According to r2SCAN meta-GGA, an O atom (bonded to 1 Ga and 2 Zn; 3.13 Å from the defect) at an O vacancy (charge 0; the missing O was bonded to 1 In, 1 Ga and 1 Zn; nearest metals In at 1.4 Å, Ga at 1.4 Å, Zn at 2.6 Å, Zn at 3.4 Å and Zn at 3.5 Å) in amorphous InGaZnO4 with a low mass density of 5.24 g cm⁻³ (remark: not checked against measurements; a learned potential made the glass; with the core hole its sign may differ) has an initial-state O 1s binding-energy shift (relative to its element's mean in the defect-free film) of -0.08 eV and an initial-state O 1s binding-energy shift (relative to the same atom without the defect) of 0.30 eV.